Calculated properties

At the r2SCAN level, Ta2NbIr (space group P42/mmc) shows a principal component of the electric field gradient at the iridium site of 4.07 ×10²¹ V/m², an Ir quadrupolar asymmetry parameter ηQ of 0.73, a magnitude of the Ir quadrupole coupling constant of 80.3 MHz and an Ir NQR frequency ν_NQR (highest line) of 43.6 MHz.
At the r2SCAN+rVV10 level, Rb3Ag2HgCl9 (space group P-3m1, #164) shows a principal component of the electric field gradient at the mercury site of -0.95 ×10²¹ V/m², a Hg quadrupolar asymmetry parameter ηQ of 0.00, a magnitude of the Hg quadrupole coupling constant of 8.92 MHz and a Hg NQR frequency ν_NQR (highest line) of 4.46 MHz.
At the r2SCAN level, AgPb2IrO6 (space group R3) shows a principal component of the electric field gradient at the iridium site of -3.85 ×10²¹ V/m², an Ir quadrupolar asymmetry parameter ηQ of 0.00, a magnitude of the Ir quadrupole coupling constant of 76.0 MHz and an Ir NQR frequency ν_NQR (highest line) of 38.0 MHz.
At the r2SCAN level, Ca2Pt3Cu (space group P6_3/mmc, #194) shows a principal component of the electric field gradient at the platinum site of -29.6 ×10²¹ V/m² and a Pt quadrupolar asymmetry parameter ηQ of 0.16.
At the r2SCAN level, Hf2Au2Al (space group Cmmm, #65) shows a principal component of the electric field gradient at the hafnium site of -7.35 ×10²¹ V/m², a Hf quadrupolar asymmetry parameter ηQ of 0.39, a magnitude of the Hf quadrupole coupling constant of 599 MHz, a Hf NQR frequency ν_NQR (highest line) of 126 MHz, a principal component of the electric field gradient at the gold site of 36.6 ×10²¹ V/m² and an Au quadrupolar asymmetry parameter ηQ of 0.27.
According to r2SCAN, Ba6RhAg (space group R-3) has a principal component of the electric field gradient at the barium site of -6.42 ×10²¹ V/m², a Ba quadrupolar asymmetry parameter ηQ of 0.34, a magnitude of the Ba quadrupole coupling constant of 36.6 MHz, a Ba NQR frequency ν_NQR (highest line) of 18.7 MHz, a principal component of the electric field gradient at the rhodium site of -0.28 ×10²¹ V/m² and a Rh quadrupolar asymmetry parameter ηQ of 0.00.
At the r2SCAN level, Ti3NiIr2GaAl2 (space group Amm2, #38) shows a principal component of the electric field gradient at the iridium site of 26.5 ×10²¹ V/m² and an Ir quadrupolar asymmetry parameter ηQ of 0.26.
According to r2SCAN+U, AuU(PO4)2 (space group C2/m, #12) has a principal component of the electric field gradient at the gold site of -32.9 ×10²¹ V/m², an Au quadrupolar asymmetry parameter ηQ of 0.23, a magnitude of the Au quadrupole coupling constant of 435 MHz and an Au NQR frequency ν_NQR (highest line) of 220 MHz.
According to r2SCAN, Zr2NbAu (space group P4/mmm, #123) has a principal component of the electric field gradient at the gold site of -26.9 ×10²¹ V/m², an Au quadrupolar asymmetry parameter ηQ of 0.00, a magnitude of the Au quadrupole coupling constant of 355 MHz and an Au NQR frequency ν_NQR (highest line) of 178 MHz.
According to r2SCAN, TlCrOsO6 (space group P312) has a principal component of the electric field gradient at the thallium site of -1.71 ×10²¹ V/m² and a Tl quadrupolar asymmetry parameter ηQ of 0.43.
At the r2SCAN+rVV10 level, TlSbTeSe (space group R3m) shows a principal component of the electric field gradient at the tellurium site of 0.58 ×10²¹ V/m² and a Te quadrupolar asymmetry parameter ηQ of 0.00.
According to r2SCAN, Er5Pt3 (space group P63/mcm) has a principal component of the electric field gradient at the platinum site of 7.41 ×10²¹ V/m² and a Pt quadrupolar asymmetry parameter ηQ of 0.56.
According to r2SCAN, Ag3Au2Ge (space group Imma) has a principal component of the electric field gradient at the gold site of -11.4 ×10²¹ V/m², an Au quadrupolar asymmetry parameter ηQ of 0.96, a magnitude of the Au quadrupole coupling constant of 150 MHz and an Au NQR frequency ν_NQR (highest line) of 86.0 MHz.
At the r2SCAN level, CrNi8Ir2 (space group C2/m, #12) shows a principal component of the electric field gradient at the iridium site of -1.64 ×10²¹ V/m² and an Ir quadrupolar asymmetry parameter ηQ of 0.26.
According to r2SCAN, Ir2CrGa (space group P4/mmm, #123) has a principal component of the electric field gradient at the iridium site of 17.0 ×10²¹ V/m², an Ir quadrupolar asymmetry parameter ηQ of 0.00, a magnitude of the Ir quadrupole coupling constant of 335 MHz and an Ir NQR frequency ν_NQR (highest line) of 168 MHz.
According to r2SCAN, Sr2PtZn2 (space group C2/m, #12) has a principal component of the electric field gradient at the platinum site of 18.7 ×10²¹ V/m² and a Pt quadrupolar asymmetry parameter ηQ of 0.66.